Calculated properties

[rev-vdW-DF2] low-cristobalite SiO2(101) (single-silanol coverage: 4.9 nm⁻²), band of the Si-O stretch of O bonded to Hf and Si (mixed with the rock of CH3 bonded to C; one mode per cell) at the reacting site after the step O-HfCl3* + iPrOH → O-HfCl2(OiPr)* + HCl (earlier: HfCl4 binds at O-H and loses Cl as HCl), cell covering 1.6 square nanometres (remark: the product may have lower forms): average length of the bonds undergoing the stretching vibration = 1.620 Å